When a (100)-oriented surface of magnesium zirconium oxide Mg2ZrO4 (space group C2/m, monoclinic) (top layer O, then Mg, from the bulk band edges) is calculated with r2SCAN meta-GGA, the ionization potential is 6.5 eV. When Cr(C) in 4H-SiC (site 2a at 0 0 0.19) is calculated with HSE06 hybrid DFT (remark: further charges may be stable), the emission linewidth at 300 K for hole capture by the 0 charge state is 0.45 eV. We ran r2SCAN meta-GGA on the (10-12) surface of MgBe2N2 (space group P-3m1) (ending in N over Be, from the bulk band edges) and found that its ionization potential is 5.1 eV. When (NH4)2VOF4(010) surface (space group Pna21, orthorhombic) (top layer H, then H (out of NH2), NH (out of NH2) and F) is calculated with r²SCAN+U+rVV10, the V magnetic moment (topmost sites, within atomic spheres) is 0.73 μB. When Li(Mg) in barium magnesium fluoride Ba2Mg3F10 (space group C2/m, monoclinic) (site 4i at 0.32 0 0.98) is calculated with r²SCAN with HSE06 band edges (remark: further charges may be stable), the FWHM at 300 K of the luminescence from electron capture by a centre of charge 0 is 1.00 eV. When a (0001)-oriented surface of yttrium zinc germanide YZnGe (space group P63/mmc, hexagonal) (top layer a half layer of Y, then Ge) is calculated with r2SCAN meta-GGA, the azimuthally averaged tensile surface stress is -0.7 N/m. When the (110) surface of Sr4Bi3 (space group I-43d) (ending in half a plane of Sr over Bi) is calculated with r²SCAN+rVV10, the surface energy σ is 0.7 J m-2. We ran DD-RSH-CAM on interstitial Hf in HfTiO4 (space group P2/c) and found that its (+4/+3) level relative to the valence band maximum is 4.08 eV, its (+4/+3) level's depth below the conduction band minimum is 1.71 eV, its (+1/0) level relative to the valence band maximum is 5.18 eV and its (+1/0) level's depth below the conduction band minimum is 0.61 eV.